Computed values

Q: What does r2SCAN+rVV10 give for one Pb atom on free-standing monolayer GaS with one S vacancy in the upper face (where it lands from above)?
A: The Bader charge of Pb is 0.25 e, the Hirshfeld moment of Pb is 0.77 μB, the net spin moment is 2 μB and the shortest Pb-Ga distance is 2.90 Å.

Task: estimate the r2SCAN+rVV10 result for a near-interface Si dangling bond with three O neighbours in SiO$_2$/Si(001) (model 2) (2.6 Å into the amorphous SiO2 from interface 1, total charge 0, reaction: Si• + NH3 → Si-NH2 + H) (remark: one path at one site in one model; the bonds that change differ from those named; the released atom ends up bonded, not free; only one step of a longer route, starting from an intermediate; not checked against measurements).
Answer: reverse barrier 0.91 eV

Task: estimate the r2SCAN+rVV10//rev-vdW-DF2 result for the reaction Al(C2H5)2(EtCp)* → Al(C2H5)(EtCp)* + C2H5* on Al/Ru-terminated RuAl(110) (remark: this method puts whole depositions too far uphill; an adsorbate's ring lies on the surface, and has nearly left its metal; the slab's lower magnetic state isn't used).
Answer: reaction energy (each species adsorbed separately) -0.26 eV

Q: What does HSE06 ΔSCF on r2SCAN geometries give for C-site Cl paired with Si-site Al in 4H-silicon carbide (4H polytype, charge +2, on the Si site with 4 C at 1.88 to 1.89 Å and the C site with 4 Si at 1.89 Å, atom: Cl with 3 Si at 2.27 Å and 1 Al at 2.38 Å, part of the defect) (remark: such values missed their lab check, which had only other elements)?
A: The core-level Cl 2p binding-energy shift (relative to Cl on C's site at charge +3) is -0.39 eV.

Q: What does r2SCAN+rVV10 give for a surface Si atom (bonded to O and 2 Si, and to O of the adsorbate; 1.5 Å below the adsorbate-free surface's top heavy atom) beside reacted COS (inserted into a surface Si-Si bond) on silicon (100) surface (2×1) whose dimers each carry one hydrogen atom and one OH group, with all the groups on the same side of the row (areal coverage of 0.85 per square nanometer) (remark: the surface is metastable, as it has a lower form; other products may be lower)?
A: The bond length Si-O is 1.64 Å, the shortest bond length Si-Si is 2.33 Å, the longest bond length Si-Si is 2.35 Å and the bond length Si-O (to the adsorbate) is 1.68 Å.

Q: What does binary-encounter-Bethe (BEB) theory on Hartree-Fock orbitals with an ωB97M-V threshold give for gaseous In(CF3)3 (name: tris(trifluoromethyl)indium) (remark: not checked against measurements; its ionization threshold is unsure)?
A: The electron energy at the peak of the ionization cross section is 124 eV.

Task: estimate the HISS result for O added to a regular As-As bond near the interface of Al$_2$O$_3$ on the As-terminated (001) face of In$_{0.5}$Ga$_{0.5}$As (1.2 Å into the In$_{0.5}$Ga$_{0.5}$As from its upper (001) interface with Al$_2$O$_3$, arsenic-terminated (interface 1)) (remark: one site in one model; includes a wider rearrangement of the stack; the same calculation in HSE06 missed its lab check).
Answer: transition level above valence band of In0.5Ga0.5As (+1/0) 0.19 eV

Task: estimate the HSE06 hybrid DFT result for interstitial Au in Al7BN8 (Cm) (an ordered alloy) (remark: a lower state may be missing; this method missed its lab check).
Answer: highest stable charge 1 e

Task: estimate the r2SCAN meta-GGA result for a B interstitial defect in quartz (silica) (P3$_2$21) (μ$_{tot}$(q = +3) = 0 μB, μ$_{tot}$(q = +2) = 1 μB) (remark: one charge is never the lowest (negative U); an unsure charge correction; from an extrapolated curve; such values missed their lab check).
Answer: relaxation energy (charge +2, from the geometry of charge +3) 3.06 eV

Q: What does HSE06 hybrid DFT give for Hf-site W paired with Hf-site Ba in monoclinic hafnium oxide (P2$_1$/c) (charge +1, spin 1/2, about C1 symmetry, nucleus: Hf with 7 O at 2.00 to 2.79 Å, 2.79 Å from the atom with the most spin) (remark: a lower, rearranged state exists; the isotropic part lacks core polarization)?
A: The isotropic ¹⁷⁷Hf hyperfine coupling a is -14.4 MHz and the axial ¹⁷⁷Hf hyperfine coupling b (A∥ = a + 2b) is 0.33 MHz.

Task: estimate the r2SCAN+rVV10 result for antipolar orthorhombic (Pbca) HfO$_2$ co-doped with 6.25 cat.% Ca and 12.5 cat.% Nb (fully relaxed Hf$_{26}$Nb$_4$Ca$_2$O$_{64}$ supercell, one special quasi-random structure).
Answer: volume per cation site 32.92 Å³

Q: What does B3LYP-D4/C-PCM give for the first intermediate in the aqueous cleavage of the Ti-N bond of TiF3-NHTi(OH)3 (a cluster model of the oxidised surface of a nitride of Ti) by H2O2 (keeping its O-O bond) (3 further explicit waters, etchant at 1 mol/L, a path on which the metal first binds the new group; at this point: with the bond whole and a new group other than water on the metal)?
A: The Ti-N distance (bond to the leaving group) is 2.147 Å.

Q: What does ωB97X-D3(BJ) give for gaseous Ir(C2H5)(acac)(cod)I (acac: acetylacetonate, cod: 1,5-cyclooctadiene)?
A: The dipole moment is 5.56 D.

Task: estimate the HSE06//r2SCAN+rVV10 result for amorphous Si$_2$N$_2$O with 1.7 NH$_2$/nm², 3.4 OH/nm² and 3.4 NH/nm², after uptake of 0.8 HF/nm² (surface area of 1.18 nm² per cell) (remark: a rebuilt layer, which a real surface needn't reach; one patch of a glass that a learned potential made; the starting surface has a lower form).
Answer: highest occupied level of the slab's upper half (relative to vacuum) -6.74 eV and lowest unoccupied level of the slab's upper half (relative to vacuum) -1.12 eV

Q: What does DFT (PBEsol) give for the band of the bend of CH bonded to two C, Pt and Ru (the 8th highest in wavenumber of 8 such; 2 modes per cell) at the reacting site after the step Pt(MeCp)Me3 → C9H15Pt* + H* (Pt(MeCp)Me3 dissociates at a C-H bond of the ring's methyl) on clean (0001) surface of ruthenium (in-plane cell area of 1.0 nm²) (remark: not checked against measurements; the product may have lower forms)?
A: The infrared intensity (per cell, field normal to the surface) is 13 km/mol.

Task: estimate the LAK with a full core hole on r2SCAN geometries result for an O atom (neighbours Ga at 1.86 Å (which has 4 O), Ga at 1.88 Å (4 O), Zn at 1.95 Å (4 O); 2.94 Å from the defect) at an O vacancy (charge +2; the missing O was bonded to 2 Ga and 1 Zn; nearest metals Ga at 2.3 Å, Ga at 2.5 Å, Ga at 2.6 Å, Zn at 3.1 Å and Ga at 3.4 Å) in amorphous Ga-Zn-O with Ga:Zn = 2:1 (smeared by 1 eV, energy axis anchored to the peak position measured for ZnO) (remark: not checked against measurements; a learned potential made the glass).
Answer: peak cross-section of the O K-edge absorption (1st of 3 peaks) 0.98 Mb, peak cross-section of the O K-edge absorption (2nd of 3 peaks) 0.80 Mb and peak cross-section of the O K-edge absorption (3rd of 3 peaks) 0.97 Mb